DFT results

α-cristobalite SiO2(101) with a single-silanol density of 4.9 nm⁻², band of the O-H stretch of weakly hydrogen-bonded OH bonded to Si (the higher in wavenumber of 2 such; 2 modes per cell) at the reacting site before the step O-H* + Ru(EtCp)(dmpd) → O-Ru(dmpd)* + EtCpH (dmpd = 2,4-dimethylpentadienyl), cell area 1.6 nm² by rev-vdW-DF2 (remark: such values missed their lab check in r2SCAN+rVV10) → intensity-weighted mean harmonic frequency 3622 cm-1